DFT results

| crystal | space group | system | theory | remark | result |
|---|---|---|---|---|---|
| RhPdAs | P-62m | - | PET-OMAD-S (machine-learned potential) | - | stiffness matrix element C44 62.33 GPa; Poisson's ratio ν_H in the Hill approximation 0.379; polycrystalline P-wave velocity 4.825 km/s; transverse wave speed c_T in a polycrystalline solid 2.128 km/s; Debye characteristic temperature from elastic data 292.4 K |
| Sr2YBiO2Te3 | #8 | - | HSE06 hybrid DFT | - | mass density 5.852 g/cc; average nearest-neighbor distance 2.493 Å; a 14.33 Å; unit-cell parameter b 4.280 Å; lattice constant c 9.652 Å; angle β between the conventional lattice vectors a and c 121.6 degrees |
| PtVGeSi | #99 | - | HSE06 hybrid DFT | doubtful | average v_F 4.181 10⁵ m/s |
| Cu2STe | #122 | - | DFT-LDA | - | electronic density of states near the Fermi level (within about 0.2 eV) 0.684 states/eV per atom |
| L21 MnNi2Sb | - | - | PET-OMat-S (machine-learned potential) | without LO-TO splitting | maximum zone-center phonon frequency (no LO-TO splitting) 195 cm^-1 |
| AuS2Cl | #20 | [100] axis strained uniaxially by +0.5% | r2SCAN+D3(BJ) | - | strong optical absorption onset E_onset at 10 μm⁻¹ 1.499 eV; reflectivity at 589 nm 46.33 %; refractive index at 589 nm 3.494; k (589 nm) 2.417; refractive index at 193 nm 2.009; k (193 nm) 1.245 |
| La4Zn3Cu | #25 | - | optB88-vdW | - | electronic density of states near the Fermi level (within about 0.2 eV) 1.169 states/eV per atom |
| NaMg3CdP3 | Pmm2 | - | r2SCAN meta-GGA | - | hole conductivity effective mass (directional harmonic mean) 0.491 m_e |
| Sr2RuCuZn6 | #12 | - | BEEF-vdW | - | electronic density of states near the Fermi level (within about 0.2 eV) 0.438 states/eV per atom |
| C22H10Cl4N2 | #2 | - | DFT-LDA | - | electron effective mass 2.69 m_e |
| Pb3SiO | #221 | - | HSE06 hybrid DFT | - | electronic density of states near the Fermi level (within about 0.2 eV) 0.157 states/eV per atom |
| AgInTe2 (silver indium telluride) | #115 | - | DFT (PBEsol) | - | ΔE relative to the I-42d configuration 7.868 meV atom⁻¹ |